Computed values

formula; symmetry; case; theory; result
stannite-type CZTSe; -; +1.5% biaxial strain in the (100) plane, other dimensions held; PBE+D3; "energy relative to the unstrained cell 4.496 meV/atom; mean in-plane stress, positive in tension 1.902 GPa"
chalcopyrite silver gallium selenide; -; +1.5% biaxial strain in the (001) plane; GGA-PBEsol; "energy relative to the unstrained cell 1.777 meV/atom; mean in-plane stress, positive in tension 0.803 GPa"
monoclinic ordered In₀.₅Al₁.₅O₃; Cm; -2.25% biaxial strain in the (100) plane, other dimensions held; PET-OMat-S (machine-learned potential); "energy relative to the unstrained cell 14.69 meV/atom; mean in-plane stress, positive in tension -10.14 GPa"
BeZnO2; Pmn21; -3% biaxial strain in the (001) plane, other dimensions held; optB88-vdW; "energy relative to the unstrained cell 15.98 meV/atom; mean in-plane stress, positive in tension -11.29 GPa"
tetragonal BaCaF₂Cl₂; P4mm; +1.6% uniaxial strain along [001]; LDA; "energy relative to the unstrained cell 0.672 meV/atom; uniaxial stress, positive in tension 0.816 GPa"
FeB-type titanium monosilicide; Pnma; -0.8% uniaxial strain along [010]; PET-OMat-S (machine-learned potential); "energy relative to the unstrained cell 0.596 meV/atom; uniaxial stress, positive in tension -1.537 GPa"
monoclinic ordered Hf₀.₅Ti₀.₅O₂; P2₁/c; +2% uniaxial strain along [100]; r²SCAN; "energy relative to the unstrained cell 2.750 meV/atom; uniaxial stress, positive in tension 3.904 GPa"
trigonal HfSnS₄; P3̄m1; -1.2% biaxial strain in the (0001) plane; PBE+D3(BJ); "energy relative to the unstrained cell 3.292 meV/atom; mean in-plane stress, positive in tension -2.022 GPa"
tetragonal ordered Cd₀.₆Hg₀.₄Se; I4̄m2; -3.6% biaxial strain in the (110) plane; Stillinger-Weber (force field); "energy relative to the unstrained cell 19.55 meV/atom; mean in-plane stress, positive in tension -3.225 GPa"
tetragonal BaSrHf₂O₆; P4/mmm; +2% biaxial strain in the (100) plane, other dimensions held; PET-OMat-S (machine-learned potential); "energy relative to the unstrained cell 13.51 meV/atom; mean in-plane stress, positive in tension 7.059 GPa"
HfSn3S8; -; sheet, +1% biaxial strain in its plane; LDA; "energy relative to the unstrained cell 2.145 meV/atom; mean in-plane stress, positive in tension 0.887 N/m"
monoclinic FeNiB₂; P2₁/m; +1.6% uniaxial strain along [001]; PET-OMat-S (machine-learned potential); "energy relative to the unstrained cell 1.486 meV/atom; uniaxial stress, positive in tension 3.756 GPa"
SrPbTiSnO6; R3m; +1.5% uniaxial strain along [0001], other dimensions held; GGA-PBE; "energy relative to the unstrained cell 1.824 meV/atom; uniaxial stress, positive in tension 3.319 GPa"
orthorhombic ordered Ge₀.₃₇₅Si₀.₆₂₅; Pmm2; +1% biaxial strain in the (001) plane; GFN1-xTB (tight binding); "energy relative to the unstrained cell 1.659 meV/atom; mean in-plane stress, positive in tension 1.148 GPa"
orthorhombic ordered In₀.₅Ga₀.₅Se; I222; +1% uniaxial strain along [010], other dimensions held; GGA-PBEsol; "energy relative to the unstrained cell 0.278 meV/atom; uniaxial stress, positive in tension 0.476 GPa"
trigonal mercuric oxide (HgO); P3₂21; +0.75% uniaxial strain along [1-100]; PBE+D3(BJ); "energy relative to the unstrained cell 0.041 meV/atom; uniaxial stress, positive in tension 0.252 GPa"